Calculated properties

ωB97X-D3(BJ) predicts that gaseous CrOBr2 (name: dibromooxochromium) has a Cr-O distance of 1.519 Å, a Cr-Br distance (center to ligand) of 2.281 Å, a Br-Cr-Br angle of 120 degrees and a Br-Cr-O angle of 120 degrees.

ωB97X-D3(BJ) predicts that gaseous CrO2Cl2 (name: dichlorodioxochromium) has a Cr-O distance (center to ligand) of 1.529 Å, a Cr-Cl distance (center to ligand) of 2.106 Å, a Cl-Cr-Cl angle of 111 degrees, a Cl-Cr-O angle of 109 degrees and a O-Cr-O angle of 109 degrees.

ωB97X-D3(BJ) gives gaseous CrOF⁺ (triplet, cation of: fluorooxochromium) a Cr-O distance of 1.500 Å, a Cr-F distance of 1.694 Å and a F-Cr-O angle of 132 degrees.

ωB97X-D3(BJ) gives gaseous Cr(OH)⁻ (quintet, anion of: hydroxochromium) a Cr-O distance of 1.887 Å.